DFT results

According to LAK, PtBaN (P42/mmc) (+6.75% shear strain between [100] and [001]) has a near-Fermi-level density of states (DOS, window half-width ≈ 0.2 eV) of 0.287 states/eV per atom.
According to HSE06, molybdenum mononitride (MoN) (P63/mmc) (+1.5% shear strain between [0001] and [11-20]) has a near-Fermi-level density of states (DOS, window half-width ≈ 0.2 eV) of 0.275 states/eV per atom, an energy relative to the unstrained structure of 1.882 meV atom⁻¹ and a shear stress τ of 4.060 GPa.
According to SCAN, AlSnCo2Ir2Hf2 (P-4m2) has a near-Fermi-level density of states (DOS, window half-width ≈ 0.2 eV) of 0.240 states/eV per atom, a spin polarisation near the Fermi level of 99.97 % and a highest spin moment of any atom of 1.489 Bohr magnetons.
At the r²SCAN level, Nb3TaC3 (R3m) shows a near-Fermi-level density of states (DOS, window half-width ≈ 0.2 eV) of 0.358 states/eV per atom.